Simulation summary

formula & symmetry & system & method & remark & result & experimental value \\
\hline
Mg2Sn2SbP3 & C2 & - & r²SCAN+rVV10 & - & E_f -0.3 eV atom⁻¹ & - \\
cubic KAlO2 & - & - & DFT (r2SCAN) & - & E_f -2.7 eV atom⁻¹ & KAlO2 (Pbca): formation enthalpy -2.956 eV/atom (298 K) \\
Mg2Zn3SeS4 & I-4m2 & - & strained cells' levels (r²SCAN, without spin-orbit coupling) & - & hole deformation potential 2.1 eV & - \\
Sc2ZnN & Cmcm & - & DFT (r2SCAN) & - & volume 15 Å3/atom & - \\
ZrZn2Ge2 & Cmcm & - & DFT (r2SCAN) & - & ⟨ε2^inter⟩ (λ = 800–2500 nm) 41.7; mean absorption cross section per unit volume of a small sphere in water at wavelengths from 700 to 1350 nm 3.3 μm² per μm³; mean absorption cross section per unit volume of a small sphere in water at wavelengths from 400 to 700 nm 9.7 μm² per μm³ & - \\
TiW4 & R-3m & - & DFT (r2SCAN) & - & modulus of rigidity (G) 113 GPa; E 299 GPa & - \\
Hf4AlP & P4/mcc & (332) surface plane & DFT (r2SCAN) & - & vacuum work function 4.1 eV & - \\
Sc2AsSe & Imma & - & DFT (r2SCAN) & - & E_f -1.8 eV atom⁻¹ & - \\
double perovskite Ba2LuTaO6 & - & - & DFT (r2SCAN) & - & net spin moment 0.0 Bohr magnetons per atom & - \\
Pr2O2(CO3) & Fmm2 & (130) surface & DFT (r2SCAN) & - & surface energy per unit area 1.0 J m⁻² & - \\
CsTe4 & P2_1/c & - & DFT (r2SCAN) & - & modulus of rigidity (G) 7 GPa; E 17 GPa & - \\
Ca2GaGeN & P2_1/m & - & r²SCAN+rVV10 & - & E_f -0.9 eV atom⁻¹ & - \\
Na2CdTeS & P3m1 & - & perturbation theory (r²SCAN) & - & high-frequency dielectric constant used as input to AMSET 5.3 & - \\
Heusler Fe2CrAl & - & (100) surface plane & DFT (r2SCAN) & - & surface energy per unit area 2.5 J m⁻² & - \\
Cu2FeGeSe4 & I-42m & (110) surface & DFT (r2SCAN) & may be polar & surface energy per unit area 0.5 J m⁻² & - \\
AgAlTe2 & I-42d & temperature: 300 & Boltzmann equation in the hybrid HSE06 & - & direction-averaged lattice thermal conductivity κ_lat at room temperature from the HSE06 phonon BTE 1.96 W/m-K; smallest eigenvalue of κ_lat (HSE06, phonon BTE, T = 300 K) 1.89 W/m-K; max/min LTC anisotropy at room temperature (DFT-HSE06 + BTE) 1.06; average fractional linewidth Γ/ω at room temperature from the HSE06 phonon BTE 2.22 % & - \\